DFT results

LaRuIn2 (Cmcm, no. 63) was studied in r2SCAN, where its Re εr at 633 nm wavelength equals 7.0 and its imaginary part of the dielectric function at 633 nm equals 20.
MgNi2Sb (Fm-3m, no. 225) was studied in r2SCAN, where its Re εr at 633 nm wavelength equals 13 and its imaginary part of the dielectric function at 633 nm equals 28.
ThCr2Si2-type TlCo2S2 was studied in r2SCAN, where its Re εr at 633 nm wavelength equals 13 and its imaginary part of the dielectric function at 633 nm equals 11.
ScMg2Pd5 (I4/mmm) was studied in r2SCAN, where its Re εr at 633 nm wavelength equals 5.1 and its imaginary part of the dielectric function at 633 nm equals 21.
Within r2SCAN, Pd4Si (Fdd2, no. 43) is found to have a Re εr at 633 nm wavelength of -5.2 and an imaginary part of the dielectric function at 633 nm of 19.
Within r2SCAN, Ba2In5Ga3 (P-4m2, no. 115) is found to have a Re εr at 633 nm wavelength of -1.0 and an imaginary part of the dielectric function at 633 nm of 26.
Pd2RhTe6 (C2/m, no. 12) was studied in r2SCAN+rVV10, where its Re εr at 633 nm wavelength equals -0.56 and its imaginary part of the dielectric function at 633 nm equals 21.
Within r2SCAN, Hf2RuRh (Pmma, no. 51) is found to have a Re εr at 633 nm wavelength of 1.8 and an imaginary part of the dielectric function at 633 nm of 14.
Within r2SCAN, Y4Ni2Ru (C2/m, no. 12) is found to have a Re εr at 633 nm wavelength of 1.9 and an imaginary part of the dielectric function at 633 nm of 18.
Within r2SCAN, Zr6IrAu (I4/mmm, no. 139) is found to have a Re εr at 633 nm wavelength of -8.6 and an imaginary part of the dielectric function at 633 nm of 26.
YScZn17 (R3m, no. 160) was studied in r2SCAN, where its Re εr at 633 nm wavelength equals 1.4 and its imaginary part of the dielectric function at 633 nm equals 27.
Within r2SCAN, Y2TaRu3 (Cmmm, no. 65) is found to have a Re εr at 633 nm wavelength of 2.3 and an imaginary part of the dielectric function at 633 nm of 20.
BaAu2InSe4 (I222, no. 23) was studied in r2SCAN+rVV10, where its Re εr at 633 nm wavelength equals 7.7 and its imaginary part of the dielectric function at 633 nm equals 2.0.
Within r2SCAN, Zr3Cu4Ge6 (I4/mmm, no. 139) is found to have a Re εr at 633 nm wavelength of -1.7 and an imaginary part of the dielectric function at 633 nm of 24.
Within r2SCAN, Cu4ZnSn (F-43m, no. 216) is found to have a Re εr at 633 nm wavelength of -19 and an imaginary part of the dielectric function at 633 nm of 19.
Within r2SCAN, MgZn3Ga (P2_1/m, no. 11) is found to have a Re εr at 633 nm wavelength of -18 and an imaginary part of the dielectric function at 633 nm of 37.